Computed values

- rhombohedral HgCd2S2Se in R3m: DFT (LDA) elastic constant C44 14.16 GPa, Poisson's ratio (Hill average) 0.377, longitudinal speed of sound in a polycrystal 3.683 km/s, transverse speed of sound in a polycrystal 1.635 km/s, elastic Debye temperature 186.4 K
- tetragonal PtNi2Al in I-4m2: MACE-MPA-0 (machine-learned potential) elastic constant C44 98.33 GPa, Poisson's ratio (Hill average) 0.341, longitudinal speed of sound in a polycrystal 5.084 km/s, transverse speed of sound in a polycrystal 2.498 km/s, elastic Debye temperature 358.7 K